film of TiAl<sub>3</sub>(001) [I4/mmm] on TiO<sub>2</sub>(112) [I4<sub>1</sub>/amd] by r²SCAN+rVV10 (remark: this method failed a lab check: work of separation) -> work of separation 2.10 J/m²
Ir(111) bonded to PbF<sub>2</sub>(110) by r²SCAN+rVV10 (remark: this method failed a lab check: a work of adhesion's change between two substrates) -> work of separation 0.67 J/m², work of adhesion (at most twice the metal's surface energy) 0.67 J/m², contact angle 140 degrees